fcc cesium(110), 8.1 Å thick
functional: PBE+D3(BJ)
density of states within about 0.2 eV of the Fermi level: 1.194 states/eV per atom

magnesium zinc oxide (MgZnO₂) (R3m, no. 160), (11-20)-oriented surface, 8.1 Å thick
functional: SevenNet-l3i5 (machine-learned potential)
surface energy: 1.09 J/m²